When CaRh6Si3As in P-6m2 is calculated with r²SCAN, the absorption cross section per unit volume of a small sphere in water from 400 to 700 nm is 14 μm²/μm³ and the absorption cross section per unit volume of a small sphere in water from 700 to 1350 nm is 4.7 μm²/μm³.

We ran r²SCAN on SrYB12 in P4/mmm and found that its absorption cross section per unit volume of a small sphere in water from 400 to 700 nm is 4.4 μm²/μm³ and its absorption cross section per unit volume of a small sphere in water from 700 to 1350 nm is 21 μm²/μm³.